Calculated properties

1. interstitial hydrogen near the SiO2-on-Si0.75Ge0.25(110) interface, Si0.75Ge0.25 strained to Si, 8.5 Å into the Si0.75Ge0.25 from interface 2, bonded to 2 Si at charge +1, bonded to 1 Si at charge -1: TASK (remark: one site in one model; shallow levels aren't counted) lowest-energy charge state with the Fermi level at the Si0.75Ge0.25 valence band edge 1 e, equilibrium charge state with E_F at the conduction band edge of Si0.75Ge0.25 -1 e
2. amorphous oxide with a metal composition of In:Ga:Zn = 4:2:3, Ga atom (with a share of the trapped electrons; neighbours O at 1.87, 1.94, 1.97 and 2.32 Å; nearest metal In at 2.78 Å; 1.45 Å from the defect) at an O vacancy (charge 0; the missing O was bonded to 2 In and 1 Ga; nearest metals Ga at 1.4 Å, In at 1.8 Å, In at 2.3 Å, Zn at 2.7 Å and Zn at 3.4 Å): r2SCAN meta-GGA (remark: not checked against measurements; a learned potential made the glass; with the core hole its sign may differ) initial-state ΔBE(Ga 1s) vs. the Ga mean in the defect-free film 0.22 eV, initial-state Ga 1s core-level shift (CLS) from the same atom's binding energy in the pristine structure 0.22 eV
3. 4H-carborundum (space group P63mc), B in an interstitial position (B_i), 4H polytype, charge 0, spin 1/2, about Cs symmetry, nucleus: C with 4 Si at 1.86 to 1.89 Å, 2.81 Å from the atom with the most spin, mean of 2 alike: r²SCAN on HSE06 geometries (remark: this charge is never the stable one) atomic spin population (Voronoi partitioning) 0.018 electrons
4. the gas-phase reaction Hf(CH3)2Cp2 + SiH3OH → Hf(OSiH3)(CH3)2Cp + CpH, second reactant: a molecular model of a lone silanol, in its smallest model; surface modeled: silica: ωB97X-D3(BJ) r(Hf–C) of the reacting bond in the first reactant 2.50 Å, Mayer bond index for the Hf-C bond that reacts in the first reactant 1.67, Hirshfeld charge of Hf in the first reactant 0.53 e, second reactant's reacting H–O bond length 0.96 Å, MBO of the reacting H–O bond in reactant 2 0.94
5. amorphous oxide with a metal composition of In:Ga:Zn = 1:1:4, O atom (neighbours Ga at 1.87 Å (which has 5 O), Zn at 2.00 Å (4 O), Zn at 2.04 Å (5 O), In at 2.32 Å (6 O)), defect-free, quenched sample 1, 1 eV broadening, energy scale calibrated to ZnO's measured peak: LAK with a full core hole on r²SCAN geometries (remark: not checked against measurements; a learned potential made the glass) cross section at the 1st of 4 maxima in the O K-edge NEXAFS spectrum 0.74 Mb, σ_abs at O K-edge peak 2 of 4 0.95 Mb, oxygen K-edge X-ray absorption cross section at peak 3 of 4 0.75 Mb, σ_peak (O K-edge, peak 4 of 4) 0.47 Mb
6. P21/c HfO2 with 6.25% of the cations replaced by Sc, charge-balanced by O vacancies at 1.56% site concentration, clamped to the polar phase's (111) plane at +3% biaxial strain, in its own lowest orientation, one quasi-random Hf30Sc2O63 cell: r²SCAN+rVV10 (remark: not checked against measurements) direction-averaged clamped-strain static permittivity 18.3, static ε^S_33 in the film frame, long axis at ~55° and twofold axis at ~55° to the film normal, normal within the obtuse monoclinic angle 18.4, tr(ε_∞)/3 4.65, minimum principal value of the static relative permittivity tensor at fixed strain 15.3, middle eigenvalue of the static dielectric tensor at fixed strain 18.9, maximum principal value of the clamped static dielectric tensor (constant strain) 20.8
7. elemental silicon (space group Fd-3m), arsenic replacing silicon at the Shockley partial of 90° character, Burgers vector 1/6⟨112⟩, line along ⟨110⟩, glide plane (111), core structure: glide set, with the double-period reconstruction, one defect per 15.4 Å of line: r2SCAN meta-GGA (remark: this method missed its lab check) binding energy to the dislocation (positive = attractive) at a Fermi level 0.07 eV above the VBM 0.15 eV, binding energy to the dislocation (positive = attractive) at a Fermi level 0.59 eV above the VBM 0.15 eV
8. β-Si3N4(0001) surface terminated with 6.0 NH2 and 6.0 NH per nm², band of the symmetric N-H stretch of weakly hydrogen-bonded NH2 bonded to Si (2 modes per cell) at the reacting site before the step N-H* + SiMe3Cl → N-SiMe3* + HCl, 1.5 nm² cell: GGA-PBEsol (remark: not checked against measurements) IR intensity per cell with the field normal to the surface 3.8 km/mol
9. V_O with added F near the a-HfO2/a-InGaZn4O7 interface, 5.4 Å into the amorphous HfO2 from interface 1: r2SCAN meta-GGA (remark: one site in one model; shallow levels aren't counted) stable charge q between the valence and conduction band edges of a-InGaZn4O7 1 e
10. TiCl4 adsorbed on bare amorphous HfO2, coverage 0.84 per nm², intact: ωB97M-V//r²SCAN+rVV10 (remark: not checked against measurements; partly dissociated, with a bond stretched by over 18%; one small patch, and a learned potential made the glass) adsorption energy, defined as E(adsorbate/surface) − E(surface) − E(free adsorbate) -3.38 eV
11. unsupported (001) nanosheet comprising 6 cationic layers of orthorhombic Pca21-ZrO2, polar axis c, 1×2 cell, with 2 × (OH⁻ added on the positive face and H⁺ added on the negative face), doped with 2 Al for Zr and 1 O vacancy per 53 Å² cell, dopants in the outermost cation layer at the polarization's negative face: r²SCAN+rVV10 (remark: not checked against measurements; includes a lasting rearrangement of the host) solution energy E_sol with respect to α-alumina and monoclinic ZrO2 0.126 eV per Al
12. hydroxylated α-cristobalite SiO2(101) (single silanols, 4.9 OH/nm²), N atom (in C6H19HfN4; bonded to 2 H and N, and to Si of the surface) of the adsorbed product of the step O-Hf(NEtMe)3* + N2H4 → O-Hf(NEtMe)2(NHNH2)* + HNEtMe (earlier: Hf(NEtMe)4 binds at O-H and loses NEtMe as HNEtMe), coverage 0.61 per nm²: HSE06 ΔSCF on r²SCAN+rVV10 geometries (remark: its lab check passed, but had no case like this; the product may have lower forms) N 1s core-electron binding energy (CEBE) from the adsorbate-free substrate's vacuum level on a scale anchored to one measured line 406.68 eV
13. TiF4 on bare NiSi(010), Miller indices referred to the Pnma cell with b as the short axis, coverage 0.89 per nm², intact: r²SCAN+rVV10 (remark: partly dissociated, with a bond stretched by over 18%; the thin slab distorts; the surface is metastable, as it has a lower form) shortest Ti-Si bond length between adsorbate and surface 2.56 Å, shortest F-Ni bond length between adsorbate and surface 2.02 Å, shortest F-Si bond length between adsorbate and surface 1.71 Å, largest change in Ti-F bond length on adsorption 0.414 Å
14. an isolated pair of neutral Mo and Te atoms, lowest electronic state found, relative to the separate atoms: scalar-relativistic Hartree-Fock (remark: not checked against measurements) interaction energy at a separation of 0.8 Å 629.4 eV, interaction energy at a separation of 0.9 Å 399.7 eV, interaction energy at a separation of 1 Å 264.4 eV, interaction energy at a separation of 1.1 Å 178.6 eV, interaction energy at a separation of 1.2 Å 122.0 eV, interaction energy at a separation of 1.3 Å 83.73 eV
15. gas-phase dissociative electron attachment e⁻ + Zr(OMe)3(SMe) → Zr(OMe)3 + SMe⁻: PBE0-D3(BJ)//ωB97X-D3(BJ) (remark: not checked against measurements) E_th (thermochemical, 0 K) 1.87 eV
16. reaction MoCp2* + H* → Mo(Cp)* + CpH* on Mo(321): rev-vdW-DF2 (remark: this method puts whole depositions too far uphill) reaction energy with each species adsorbed separately 0.57 eV
17. P21/c Hf0.5Zr0.5O2 with 6.25% of the cations replaced by Ga, charge-balanced by O vacancies at 1.56% site concentration, clamped to the polar phase's (111) plane at -1% biaxial strain, in its own lowest orientation, one quasi-random Hf15Zr15Ga2O63 cell: GGA-PBEsol (remark: not checked against measurements; the monoclinic phase is strongly distorted) calculated E_g (counting any defect levels) 4.08 eV
18. SiH(CH3)3 adsorbate on Cu(111): RPBE//rev-vdW-DF2 (remark: the same calculation in rev-vdW-DF2 missed its lab check) energy of adsorption (negative = exothermic) 0.19 eV, reaction energy to form it from the gases CH4, SiH4 and H2 1.18 eV
19. gas-phase reaction e + SiCl2BrI → SiClBrI + Cl⁺ + 2e: B2GP-PLYP-D3(BJ)//ωB97X-D3(BJ) (remark: not checked against measurements) E_th (thermochemical, 0 K) 17.29 eV
20. interstitial H in amorphous In-Ga oxide (In:Ga = 1:2), charge +1, as a hydroxyl whose O is bonded to Ga at 1.88 Å, Ga at 1.91 Å, with the next O 1.8 Å from H: r2SCAN meta-GGA (remark: a learned potential made the glass; this method's wavenumbers just missed their lab check) calculated harmonic O-H stretch frequency 3341 1/cm, oxygen–hydrogen bond length 0.984 Å, Bader net charge on hydrogen 0.65 e
21. reaction of [Cd(H2O)7]²⁺ with NH2OH in water to give [Cd(NH2OH)(H2O)5]²⁺ and 2 H2O, ligand, in any protonation state: hydroxylamine: PBE0-D3(BJ)/SMD//B3LYP-D4 with 12 explicit outer waters (remark: the same calculation in ωB97M-V/SMD missed its lab check; the method's mean absolute error on like measurements is 2.2 log units) log K for binding at 25 °C 4.9
22. the Cu adatom on Al-terminated D513 Cu2Al3(0001), top atoms shifted to the lowest form found in the cut's own cell: r²SCAN + transition-state theory with r²SCAN vibrations (remark: this method missed its lab check on pure metals' adatoms; this form of the face wouldn't be stable in equilibrium) log10 of the single-defect diffusivity in cm² s⁻¹ at 300 °C -12.6
23. amorphous InGaZnO4 of low density (4.75 g/cm³), O atom (bonded to 1 Ga and 2 Zn; 3.31 Å from the defect) at interstitial H (charge -1; as a hydroxyl; nearest metals Zn at 2.6 Å, In at 2.7 Å, Ga at 2.7 Å, Zn at 2.8 Å and Ga at 2.9 Å): LAK on r²SCAN geometries (remark: such values missed their lab check; a learned potential made the glass; metals trap two of the electrons, and in HSE06 such forms are almost never as stable as charge +1; includes a lasting rearrangement of the glass) NQCC C_Q for ¹⁷O 4.60 MHz
24. the gas-phase reaction SeMe(OtBu) → SeMe + OtBu: PBE0-D3(BJ) d_reactant(Se-O), leaving ligand 1.798 Å, total Wiberg-Mayer bond index to the leaving ligand 0.87, relaxed force constant of the bond that breaks 334 N/m, atoms-in-molecules (AIM) charge on the leaving ligand in the reactant -0.48 e, electronic bond dissociation energy without fragment relaxation 244 kJ/mol